Calculated properties

r2SCAN+rVV10//rev-vdW-DF2 run on SiH3CH3* → SiH2CH3* + H* on Ni/Si-terminated NiSi(111) with 1.3 iPr-amd per nm², 1.54 nm² cell, iPr-amd: N,N'-diisopropylacetamidinate (remark: the same calculation in rev-vdW-DF2 missed its lab check on clean surfaces' barriers; only an estimate, as no saddle converged) finished: reverse activation barrier from the separately adsorbed products = 1.30 eV, energy of the transition state relative to the gas-phase reactant = -0.37 eV
transition-state theory on r2SCAN+rVV10 run on α-cristobalite SiO2(101) with a single-silanol surface concentration of 4.9 × 10¹⁴ cm⁻², reaction O-SiH3* + iPrOH → O-SiH2(OiPr)* + H2 (co-reactant's ligand exchange; following O-H* + SiH3(NiPr2) → O-SiH3* + HNiPr2; the grafted Si is bonded to one O of the surface), in-plane supercell area of 1.63 nm² (remark: this method missed its lab check on barriers; a higher saddle may lie on the way) finished: log10 of the rate of crossing the barrier in s⁻¹ (from the gas at 1 Torr, per free site, 100 °C) = -5.0, log10 of the rate of crossing the barrier in s⁻¹ (from the gas at 1 Torr, per free site, 200 °C) = -4.1, log10 of the rate of crossing the barrier in s⁻¹ (from the gas at 1 Torr, per free site, 300 °C) = -3.5, log10 of the rate of crossing the barrier in s⁻¹ (from the gas at 1 Torr, per free site, 400 °C) = -3.1, log10 of the rate constant of crossing the barrier in s⁻¹ (from the adsorbed state, 100 °C) = -4.3, log10 of the rate constant of crossing the barrier in s⁻¹ (from the adsorbed state, 200 °C) = -1.0
harmonic transition-state theory on r2SCAN+rVV10//rev-vdW-DF2 run on the reaction RhH(CO)4* → Rh(CO)4* + H* on Rh(111) precovered with 9.9 H per nm², 1.01 nm² cell (remark: the same calculation in rev-vdW-DF2 missed its lab check on clean surfaces' barriers; the slab's lower magnetic state isn't used; may be too fast, as any rise to the separated fragments isn't counted) finished: log10 of the reaction probability per collision from the gas (300 °C, if the layer doesn't block it) = 0.0
ωB97M-V//r2SCAN+rVV10 run on anatase TiO2(001) fluorinated with 4.7 terminal F nm⁻², etch step HBr(g) → Br (on 1 Ti) + H (on 1 O), with the surface's Ti-F formed (HBr splitting its H-Br bond, starting over Ti and O), surface area of 1.28 nm² per cell (remark: not checked against measurements; a higher saddle may lie on the way; the saddle covers only a later part of the step) finished: activation barrier (from the adsorbed state) = 0.38 eV, transition-state energy (relative to the separated reactants) = 0.06 eV, overall barrier (largest rise from any state to a later one) = 0.38 eV
rev-vdW-DF2 run on solid Fe(C5H4F)2 (C5H4F has SMILES Fc1cc[cH-]c1), molecular crystal, space group P21/c, 4 formula units per primitive cell finished: density = 1.888 g/cm³, lattice constant along the unique axis = 10.643 Å, lowest optical phonon wavenumber at Γ = 37 cm-1
LAK on r2SCAN geometries run on amorphous In-Zn mixed oxide with a molar In-to-Zn ratio of 1:2, Zn atom (bonded to 4 O; 3.80 Å from the defect) (the lower in coupling of 2 such) at an O vacancy holding one H (charge +1; as H on metal; the missing O was bonded to 2 In and 2 Zn; nearest metals Zn at 1.9 Å, In at 2.0 Å, Zn at 2.3 Å, In at 2.4 Å and Zn at 3.3 Å) (remark: such values missed their lab check; a learned potential made the glass) finished: quadrupole coupling C_Q of ⁶⁷Zn = 25.6 MHz
harmonic transition-state theory on rev-vdW-DF2 run on cleavage of adsorbed RuCl2(CO)3 to adsorbed RuCl(CO)3 plus adsorbed Cl on Ru/Si-terminated CsCl-type RuSi(110) precovered to 16.5 Ru per nm², in-plane cell area 0.97 nm² (remark: this method missed its lab check on clean surfaces' barriers; the program warned about an electronic state; an adsorbed state may be short-lived; it may split as it lands; no saddle, as the path falls straight to the products; may be too fast, as any rise to the separated fragments isn't counted; further bonds break past the saddle) finished: log10 of the forward rate constant in s⁻¹ (200 °C) = 12.3, log10 of the forward rate constant in s⁻¹ (300 °C) = 12.2, log10 of the forward rate constant in s⁻¹ (400 °C) = 12.2
PBEsol ΔSCF on HSE06 geometries run on HfO2/SiO2 on Si(001), model 2, added F atom (bonded to 1 Si at 1.59 Å; 0.7 Å into the amorphous SiO2 from the Si/SiO2 interface at the channel's lower face) at a Si dangling bond (backed by two Si and one O) with added F (charge 0; at the Si/SiO2 interface at the channel's lower face) in a stack (remark: atoms' shifts narrowly missed their lab check; one small model of the interface) finished: core-level F 1s binding energy (from the valence band maximum of Si, calibrated to one measured line) = 685.63 eV